formula, space group, system, functional, remark, result
Ca₂AgCd, No. 225, -, GGA-PBEsol, -, stiffness matrix element C44 24.20 GPa; unscreened plasma energy averaged over polarisation directions 5.845 eV; direction-averaged ρλ 10.68 10⁻¹⁶ Ω m²; Poisson's ratio (Voigt–Reuss–Hill average) 0.305; longitudinal wave velocity of the polycrystalline aggregate 3.565 km s⁻¹; aggregate shear-wave velocity VS 1.888 km s⁻¹
Hf₂CuC, No. 194, -, HSE, doubtful: it includes the strain energy of another functional's geometry, formation energy per atom -0.46 eV/atom
ZrFeRhGa, F-43m, at 9 GPa, HSE, -, cell volume per atom 13.9 Å3/atom
Ba2PdAgC, P4/mmm, -, r²SCAN, -, volumetric mass density 6.129 g/cm³; average distance from each atom to its closest neighbor 2.667 Å; length of lattice vector a 5.896 Å; unit-cell parameter c 3.905 Å; average distance from the Pd site to its 2 nearest neighbors 1.952 Å
MnAlF₅, No. 71, +1.6% biaxial strain in the (100) plane, r²SCAN, -, magnetic moment 0.71 μB per atom
AgLiMgO₂, No. 12, -, GGA-PBEsol, without LO-TO splitting, maximum zone-center phonon frequency (no LO-TO splitting) 544 cm⁻¹
Hf₂Mo, No. 63, -, r²SCAN, -, lowest optical-branch frequency at the BZ center (negative for an imaginary mode) 71.15 cm⁻¹
LiYSSe, No. 160, -, GGA-PBEsol, -, "lowest optical-branch frequency at the BZ center (negative for an imaginary mode) 136.5 cm⁻¹; lattice thermal conductivity at 300 K, averaged over x, y and z 2.566 W/mK; lattice contribution to the thermal conductivity normal to the c axis at 300 K 3.265 W/mK; c-axis lattice thermal conductivity at 300 K 1.167 W/mK; average κL at 300 K (isotopically pure) 2.587 W/mK"
RbBeSb, P-6m2, -, r²SCAN, -, volumetric mass density 4.001 g/cm³; average distance from each atom to its closest neighbor 2.893 Å; length of lattice vector a 4.241 Å; unit-cell parameter c 5.762 Å; average distance from the Rb site to its 12 nearest neighbors 3.781 Å
RbNa₂Sc₃S₆, No. 8, on the lattice of RbNa2Sc3Se6, HSE, -, average distance from each atom to its closest neighbor 2.723 Å; avg. 1NN shell distance (S site) 2.754 Å
Cr₃Mo₂WB₆, No. 5, on the lattice of Ta3Mo2WB6, r²SCAN, -, average distance from each atom to its closest neighbor 2.101 Å; average distance from the Cr site to its 7 nearest neighbors 2.368 Å
La₂AgIn₃, No. 156, at 4.5 GPa, PET-MAD-S 1.6 (machine-learned potential), -, cell volume per atom 25.2 Å3/atom